Computed values

Formula & Case & Functional & Remark & IR intensity per cell with the field normal to the surface [km/mol] \\
\hline
pristine Si(001)(2×1) & band of the antisymmetric Si-H stretch of SiH3 bonded to Si (one mode per cell) at the reacting site after the step Si2H6(g) → Si2H5* + H* (at the two atoms of one dimer (bare Si and bare C)), cell covering 2.4 square nanometres & rev-vdW-DF2 & not checked against measurements; the product may have lower forms & 41 \\
α-cristobalite SiO$_2$(101) with a single-silanol density of 4.9 nm⁻² & band of the bend of CH bonded to two C and Hf (the 5th highest in wavenumber of 5 such; 2 modes per cell) at the reacting site after the step O-H* + Hf(MeCp)2Me(OMe) → O-Hf(MeCp)2(OMe)* + CH4, cell covering 1.6 square nanometres & PBEsol & not checked against measurements; the product may have lower forms & 4.9 \\